Simulation summary

With r2SCAN ΔSCF, we obtain for a Ga atom (neighbours O at 1.88, 1.92, 1.94, 1.95 and 1.96 Å; nearest metal Zn at 2.80 Å) in amorphous InGaZnO4 of low density (5.24 g/cm³) (defect-free, quenched sample 2) (remark: not checked against measurements; a learned potential made the glass) an E_B(Ga 2p) − ⟨E_B(Ga 2p, defect-free film)⟩ of -0.52 eV.